First-principles data

With a mean-field microkinetic model on RPBE//rev-vdW-DF2 (worse than guessing on published processes), we obtain for thermal ALD of TiSi2 on Si-terminated C49-TiSi2(021) (axes a < c < b) from Ti(N(CH3)2)4, then Si2Cl6, then H2 (doses: 10 Pa for 2 s then 100 Pa for 10 s then 100 Pa for 10 s, with 5 s purges) (remark: this model missed its lab check; the model has no sink for the precursor's carbon, so any that stays limits growth; no growth of TiSi2; that may be false, as this functional puts deposition too far uphill) a net Si growth per cycle at 100 °C of 0.00 atoms/nm², a net Ti growth per cycle at 100 °C of 0.00 atoms/nm², a net Si growth per cycle at 200 °C of 0.00 atoms/nm², a net Ti growth per cycle at 200 °C of 0.00 atoms/nm², a net Si growth per cycle at 300 °C of 0.00 atoms/nm² and a net Ti growth per cycle at 300 °C of 0.00 atoms/nm².